{"formula": "SnIrY", "sg": "P-62m, #189", "xc": "r2SCAN", "bulk modulus [GPa]": 129}
{"formula": "Hf5S8", "sg": "R-3m, #166", "xc": "r2SCAN", "bulk modulus [GPa]": 83}